Task: estimate the HSE06+D3 result for BeS [No. 164] (in the unit cell of BeSe).
Answer: frequency of the lowest Γ-point optical mode (negative values denote imaginary frequencies) 168.2 cm⁻¹

Q: What does PBEsol give for Nb2VRh [P4/mmm] (+1.5% biaxial strain in the (001) plane)?
A: The frequency of the lowest Γ-point optical mode (negative values denote imaginary frequencies) is 120.7 cm⁻¹.

Task: estimate the r2SCAN result for InAl3P2As2 [No. 115] (uniaxial strain ∥ [110]: -1%).
Answer: frequency of the lowest Γ-point optical mode (negative values denote imaginary frequencies) 63.72 cm⁻¹, average lattice thermal conductivity at 300 K 21.53 W/(m·K), κ_ph(300 K) perpendicular to the c axis 25.81 W/(m·K), c-axis lattice thermal conductivity at 300 K 12.96 W/(m·K) and isotopically pure lattice thermal conductivity κ_pure at 300 K, averaged over x, y and z 21.55 W/(m·K)

Q: What does r2SCAN give for BeZnSi2P4 [No. 82]?
A: The frequency of the lowest Γ-point optical mode (negative values denote imaginary frequencies) is 142.2 cm⁻¹, the average lattice thermal conductivity at 300 K is 39.71 W/(m·K), the κ_ph(300 K) perpendicular to the c axis is 40.15 W/(m·K), the c-axis lattice thermal conductivity at 300 K is 38.84 W/(m·K) and the isotopically pure lattice thermal conductivity κ_pure at 300 K, averaged over x, y and z is 42.64 W/(m·K).

Task: estimate the PBEsol result for BaIn5 [No. 191].
Answer: frequency of the lowest Γ-point optical mode (negative values denote imaginary frequencies) 37.92 cm⁻¹, ρ_ph(300 K) in the ab plane 28.10 uOhm cm, phonon-limited resistivity along the c axis at 300 K 103.3 uOhm cm, electron-phonon coupling strength λ 0.957 and mean free path of electrons at 300 K 4.331 nm

Task: estimate the PBEsol result for Pt4Ag [No. 87].
Answer: frequency of the lowest Γ-point optical mode (negative values denote imaginary frequencies) 105.4 cm⁻¹

Q: What does PET-MAD-S 1.6 (machine-learned potential) give for AgTeF6 [Fm-3m]?
A: The frequency of the lowest Γ-point optical mode (negative values denote imaginary frequencies) is 35.45 cm⁻¹.

Task: estimate the PET-OMat-S (machine-learned potential) result for InGa3AlSb5 [R3m] (+2% biaxial strain in the (0001) plane, other dimensions held).
Answer: frequency of the lowest Γ-point optical mode (negative values denote imaginary frequencies) 28.85 cm⁻¹